Simulation summary

isotropic Eliashberg theory in r2SCAN gives ScTi3Mo2C6 [R-3m, no. 166] a superconducting temperature by isotropic Eliashberg theory of 29.8 K.

Eliashberg theory (on r2SCAN's linear response, with PBEsol's spin-orbit correction) gives Ti2V2W2Zn [I4/mmm, no. 139] (spin-orbit: if heavy) a superconducting temperature by isotropic Eliashberg theory of 7.6 K, a superconducting temperature by anisotropic Eliashberg theory in r2SCAN, with any correction for spin-orbit coupling of 8.2 K, an electron-phonon coupling λ of 0.83, a logarithmic mean energy of the phonons that couple in r2SCAN, with any correction for spin-orbit coupling of 17.0 meV, a Sommerfeld coefficient γ in r2SCAN, with any correction for spin-orbit coupling of 36.17 mJ/(mol K²) and a London penetration depth without defects in r2SCAN, with any correction for spin-orbit coupling of 65 nm.

isotropic Eliashberg theory in r2SCAN gives Zr2Nb2In [I4/mmm, no. 139] a superconducting temperature by isotropic Eliashberg theory of 4.9 K.

isotropic Eliashberg theory in r2SCAN predicts that MoTc4Si3 [C2/m, no. 12] has a superconducting temperature by isotropic Eliashberg theory of 13.3 K.

isotropic Eliashberg theory in r2SCAN gives PdAu3Sb4 [P-3m1] a superconducting temperature by isotropic Eliashberg theory of 1.2 K.

Eliashberg theory (on r2SCAN's linear response, with PBEsol's spin-orbit correction) predicts that Pt3Te4 [P-3m1, no. 164] (spin-orbit: if heavy) has a superconducting temperature by isotropic Eliashberg theory of 2.7 K, a superconducting temperature by anisotropic Eliashberg theory in r2SCAN, with any correction for spin-orbit coupling of 2.9 K, an electron-phonon coupling λ of 0.73, a logarithmic mean energy of the phonons that couple in r2SCAN, with any correction for spin-orbit coupling of 8.3 meV, a Sommerfeld coefficient γ in r2SCAN, with any correction for spin-orbit coupling of 14.04 mJ/(mol K²) and a London penetration depth without defects in r2SCAN, with any correction for spin-orbit coupling of 67 nm.

isotropic Eliashberg theory in PBEsol gives Ca4Ta3NbN8 [R-3m] a superconducting temperature by isotropic Eliashberg theory of 11.9 K.

Eliashberg theory (on r2SCAN's linear response, with PBEsol's spin-orbit correction) predicts that Sn4AsSe3 [Pm-3m, no. 221] (spin-orbit: if heavy) has a superconducting temperature by isotropic Eliashberg theory of 8.1 K, a superconducting temperature by anisotropic Eliashberg theory in r2SCAN, with any correction for spin-orbit coupling of 8.3 K, an electron-phonon coupling λ of 1.32, a logarithmic mean energy of the phonons that couple in r2SCAN, with any correction for spin-orbit coupling of 7.5 meV, a Sommerfeld coefficient γ in r2SCAN, with any correction for spin-orbit coupling of 18.96 mJ/(mol K²) and a London penetration depth without defects in r2SCAN, with any correction for spin-orbit coupling of 89 nm.

isotropic Eliashberg theory in PBEsol gives La2Y [P63/mmc, no. 194] a superconducting temperature by isotropic Eliashberg theory of 9.4 K.

isotropic Eliashberg theory in PBEsol predicts that Nb5MoB12 [P6/mmm] has a superconducting temperature by isotropic Eliashberg theory of 16.8 K.

isotropic Eliashberg theory in r2SCAN predicts that MgAl4 [P-3m1, no. 164] (spin-orbit: if heavy) has a superconducting temperature by isotropic Eliashberg theory of 0.8 K.

isotropic Eliashberg theory in r2SCAN gives Ba5O4 [Immm, no. 71] (spin-orbit: if heavy) a superconducting temperature by isotropic Eliashberg theory of 0.2 K.

isotropic Eliashberg theory in r2SCAN predicts that V2Mo [P-3m1, no. 164] (spin-orbit: if heavy) has a superconducting temperature by isotropic Eliashberg theory of 3.1 K.

isotropic Eliashberg theory in r2SCAN predicts that Ti7N6 [R-3, no. 148] (spin-orbit: if heavy) has a superconducting temperature by isotropic Eliashberg theory of 0.8 K.

isotropic Eliashberg theory in r2SCAN predicts that Ti2Mo2N3 [I4/mmm, no. 139] (spin-orbit: if heavy) has a superconducting temperature by isotropic Eliashberg theory of 6.0 K.

isotropic Eliashberg theory in r2SCAN gives Li6RhH8 [Fm-3m, no. 225] a superconducting temperature by isotropic Eliashberg theory of 0.0 K.